Simulation summary

formula & system & functional & remark & result \\
\hline
amorphous SiO2 with 4.1 OH groups/nm² & Cl atom (bonded to Al; accepting an H bond from O; one of 3 alike) of intact adsorbed AlCl3, 0.69 nm⁻² coverage & PBEsol ΔSCF on r²SCAN+rVV10 geometries & not checked against measurements; one small patch, and a learned potential made the glass; the surface is metastable, as it has a lower form & core-level Cl 2p3/2 binding-energy shift (relative to Cl bonded to Al in gaseous AlCl3) -1.31 eV \\
clean Ru(0001) & Cl atom (bonded to 3 Ru of the surface; one of 2 alike) of the adsorbed product of the step TiCl3* → TiCl2* + Cl* (earlier: TiCl4 dissociates at its bond to Cl), 0.99 nm⁻² coverage & PBEsol ΔSCF on r²SCAN+rVV10 geometries & not checked against measurements; the product may have lower forms & core-level Cl 2p3/2 binding-energy shift (relative to Cl bonded to Ti in gaseous TiCl4, after adding the adsorbate-free surface's work function) -1.88 eV \\
clean (110)-oriented RuAl surface & Cl atom (bonded to Ti, and to Ru of the surface; one of 4 alike) of intact adsorbed TiCl4, 1.00 nm⁻² coverage & RPBE ΔSCF on r²SCAN+rVV10 geometries & not checked against measurements; partly dissociated, with a bond stretched by over 18%; at best metastable, as a reacted form is lower & core-level Cl 2p3/2 binding-energy shift (relative to Cl bonded to Ti in gaseous TiCl4, after adding the adsorbate-free surface's work function) -2.80 eV \\
hydroxyl-covered (0001) face of alpha-Al2O3 bearing 15.3 bridged OH groups per square nanometre & Cl atom (bonded to Al; accepting 2 H bonds from O; one of 3 alike) of intact adsorbed AlCl3, 0.73 nm⁻² coverage & r²SCAN ΔSCF on r²SCAN+rVV10 geometries & not checked against measurements & core-level Cl 2p3/2 binding-energy shift (relative to Cl bonded to Al in gaseous AlCl3) -2.73 eV; initial-state part of the Cl 2p3/2 shift (relative to Cl bonded to Al in gaseous AlCl3) -1.74 eV; final-state (screening) part of the Cl 2p3/2 shift (relative to Cl bonded to Al in gaseous AlCl3) -0.99 eV \\
bare β-Si3N4(0001) & Cl atom (bonded to B, and to Si of the surface; one of 3 alike) of intact adsorbed BCl3, coverage 0.67 per nm² & PBEsol ΔSCF on r²SCAN+rVV10 geometries & not checked against measurements; the surface is metastable, as it has a lower form; at best metastable, as a reacted form is lower & core-level Cl 2p3/2 binding-energy shift (relative to Cl bonded to B in gaseous BCl3) -0.21 eV \\
bare a-InGaZnO4 & Cl atom (in Cl5Si2; bonded to Si; one of 4 alike) of reacted Si2Cl6 (split into Cl5Si2 (on O and Zn) and Cl (on Ga)), 0.86 nm⁻² coverage & r²SCAN ΔSCF on r²SCAN+rVV10 geometries & not checked against measurements; one small patch, and a learned potential made the glass; other products may be lower & core-level Cl 2p3/2 binding-energy shift (relative to Cl bonded to Si in gaseous Si2Cl6) -0.77 eV; initial-state part of the Cl 2p3/2 shift (relative to Cl bonded to Si in gaseous Si2Cl6) 0.26 eV; final-state (screening) part of the Cl 2p3/2 shift (relative to Cl bonded to Si in gaseous Si2Cl6) -1.03 eV \\
bare Ir(111) & Cl atom (bonded to Si, and to Ir of the surface; one of 3 alike) of intact adsorbed SiCl4, coverage 0.98 per nm² & r²SCAN ΔSCF on r²SCAN+rVV10 geometries & not checked against measurements; at best metastable, as a reacted form is lower & core-level Cl 2p3/2 binding-energy shift (relative to Cl bonded to Si in gaseous SiCl4, after adding the adsorbate-free surface's work function) -2.82 eV; initial-state part of the Cl 2p3/2 shift (relative to Cl bonded to Si in gaseous SiCl4, after adding the adsorbate-free surface's work function) 0.47 eV; final-state (screening) part of the Cl 2p3/2 shift (relative to Cl bonded to Si in gaseous SiCl4, after adding the adsorbate-free surface's work function) -3.29 eV \\
clean NiSi(010) slab (Miller indices referred to the Pnma cell with b shortest) & Cl atom (bonded to Si) of intact adsorbed SiCl4, 0.89 nm⁻² coverage & RPBE ΔSCF on r²SCAN+rVV10 geometries & not checked against measurements; the thin slab distorts; the surface is metastable, as it has a lower form; at best metastable, as a reacted form is lower; a charge-transfer final state, so the main line may lie higher & core-level Cl 2p3/2 binding-energy shift (relative to Cl bonded to Si in gaseous SiCl4, after adding the adsorbate-free surface's work function) -2.55 eV \\
(2×1)-reconstructed Si(100) surface with each dimer atom capped by one Cl & Cl atom (in Cl2MoO2; bonded to Mo; one of 2 alike) of reacted MoO2Cl2 (turned into Cl3MoO2 (with Cl from the slab, on Si)), 0.85 nm⁻² coverage & PBEsol ΔSCF on r²SCAN+rVV10 geometries & not checked against measurements; other products may be lower; less sure, as electrons probably drifted into a level that the hole pulls down & core-level Cl 2p3/2 binding-energy shift (relative to Cl bonded to Mo in gaseous MoO2Cl2) -2.85 eV \\
bare Mo(110) & Cl atom (bonded to 3 Mo of the surface) of the adsorbed product of the step TiCl4 → TiCl3* + Cl*, coverage 0.89 per nm² & PBEsol ΔSCF on r²SCAN+rVV10 geometries & not checked against measurements; the product may have lower forms & core-level Cl 2p3/2 binding-energy shift (relative to Cl bonded to Ti in gaseous TiCl4, after adding the adsorbate-free surface's work function) -1.85 eV \\
clean W(110) & Cl atom (bonded to 3 W of the surface; one of 2 alike) of the adsorbed product of the step MoCl4* → MoCl3* + Cl* (earlier: MoCl5 dissociates at its bond to Cl), 0.88 nm⁻² coverage & RPBE ΔSCF on r²SCAN+rVV10 geometries & not checked against measurements; the product may have lower forms & core-level Cl 2p3/2 binding-energy shift (relative to Cl bonded to H in gaseous HCl, after adding the adsorbate-free surface's work function) -3.19 eV \\
amorphous HfO2 with 6.7 OH groups/nm² & Cl atom (bonded to Hf of the surface) of reacted HCl (split into Cl (on Hf) and H (on O)), 0.84 nm⁻² coverage & r²SCAN ΔSCF on r²SCAN+rVV10 geometries & not checked against measurements; one small patch, and a learned potential made the glass; other products may be lower & core-level Cl 2p3/2 binding-energy shift (relative to Cl bonded to H in gaseous HCl) -4.42 eV; initial-state part of the Cl 2p3/2 shift (relative to Cl bonded to H in gaseous HCl) -2.09 eV; final-state (screening) part of the Cl 2p3/2 shift (relative to Cl bonded to H in gaseous HCl) -2.33 eV \\
bare TiN(100) & Cl atom (bonded to Al, and to Ti of the surface) of intact adsorbed AlMe2Cl, coverage 0.86 per nm² & PBEsol ΔSCF on r²SCAN+rVV10 geometries & not checked against measurements; the hole is probably overscreened in this small cell & core-level Cl 2p3/2 binding-energy shift (relative to Cl bonded to Al in gaseous AlMe2Cl, after adding the adsorbate-free surface's work function) -2.59 eV \\